Computed values

Crystal  Space group  Case  Theory  Remark  Near-Fermi-level density of states (DOS, window half-width ≈ 0.4 eV) [states/eV per atom]
TiTaGe2Si2  C2, #5  In replacing Si (In_Si) (10-fold site), 12.5% In  optB88-vdW  -  0.318
RuCuAl2  P4/mmm, #123  -  rSCAN  -  0.357
Al2NP  R-3m, #166  C replacing N (C_N), 25% C  WC  -  0.184
NbMo3S8  Pmm2, #25  -  PBE+D3(BJ)  doubtful  0.241